Calculated properties

With r2SCAN+rVV10, we obtain for Ge3 Pb1 Se4 (Pm) a nearest neighbours (Ge–Se) of 2.50 Å and a nearest neighbours (Pb–Se) of 2.86 Å.

Calculations on ThP4O12 (P-1) with r2SCAN meta-GGA yield a nearest neighbours (P–O) of 1.48 Å and a nearest neighbours (Th–O) of 2.35 Å.

Calculations on Zr3Ni2Zn9 (Immm) with r2SCAN meta-GGA yield a nearest neighbours (Zn–Zn) of 2.42 Å, a nearest neighbours (Ni–Zn) of 2.49 Å, a nearest neighbours (Zr–Ni) of 2.70 Å and a nearest neighbours (Zr–Zn) of 2.91 Å.

Calculations on La2PdCu3Ge4 (P-4m2) with r2SCAN meta-GGA yield a nearest neighbours (Cu–Ge) of 2.44 Å, a nearest neighbours (Pd–Ge) of 2.52 Å and a nearest neighbours (La–Ge) of 3.27 Å.

Calculations on K2Cu3Zn(PO4)3F (P21/m) with r2SCAN+U yield a nearest neighbours (P–O) of 1.52 Å, a nearest neighbours (Cu–O) of 1.90 Å, a nearest neighbours (Zn–O) of 1.93 Å, a nearest neighbours (Cu–F) of 1.94 Å, a nearest neighbours (K–F) of 2.68 Å and a nearest neighbours (K–O) of 2.76 Å.

Calculations on Bi2 La6 Rh1 (P-62m) with r2SCAN+rVV10 yield a nearest neighbours (La–Rh) of 2.97 Å and a nearest neighbours (La–Bi) of 3.41 Å.

With r2SCAN meta-GGA, we obtain for cesium hexafluoroosmate(IV) (Cs2OsF6) (I4/mmm) a nearest neighbours (Os–F) of 1.91 Å and a nearest neighbours (Cs–F) of 3.19 Å.

With r2SCAN+rVV10, we obtain for Ta3SeBr7 (P3m1) a nearest neighbours (Ta–Se) of 2.52 Å and a nearest neighbours (Ta–Br) of 2.55 Å.

Calculations on Hf3 Ni2 Zr2 (C2/m) with r2SCAN meta-GGA yield a nearest neighbours (Hf–Ni) of 2.56 Å and a nearest neighbours (Zr–Ni) of 2.72 Å.

With r2SCAN+rVV10, we obtain for C11H12OS2 (P-1) a nearest neighbours (H–O) of 1.01 Å, a nearest neighbours (C–H) of 1.08 Å, a nearest neighbours (C–O) of 1.32 Å, a nearest neighbours (C–C) of 1.38 Å and a nearest neighbours (C–S) of 1.68 Å.

Calculations on PmGdV2O8 (I-4m2) with r2SCAN meta-GGA yield a nearest neighbours (V–O) of 1.71 Å, a nearest neighbours (Gd–O) of 2.36 Å and a nearest neighbours (Pm–O) of 2.38 Å.

Calculations on As1 Cl12 In1 Rb4 (P4/mmm) with r2SCAN+rVV10 yield a nearest neighbours (As–Cl) of 2.26 Å, a nearest neighbours (In–Cl) of 2.51 Å and a nearest neighbours (Rb–Cl) of 3.36 Å.

Calculations on Mn2AuSe4 (Fd-3m) with r2SCAN meta-GGA yield a nearest neighbours (Au–Se) of 2.54 Å and a nearest neighbours (Mn–Se) of 2.56 Å.

Calculations on Ag2 Br2 C1 O2 (C2/m) with r2SCAN+rVV10 yield a nearest neighbours (C–O) of 1.16 Å and a nearest neighbours (Ag–Br) of 2.70 Å.

Calculations on Nb2 Sb1 V1 (P4_2/mmc) with r2SCAN meta-GGA yield a nearest neighbours (V–V) of 2.58 Å, a nearest neighbours (Nb–Nb) of 2.60 Å and a nearest neighbours (Nb–Sb) of 2.89 Å.

With r2SCAN+rVV10, we obtain for Cu1 In1 Po1 Se1 (I2_12_12_1) a nearest neighbours (Cu–Se) of 2.40 Å, a nearest neighbours (In–Se) of 2.68 Å and a nearest neighbours (Cu–Po) of 2.69 Å.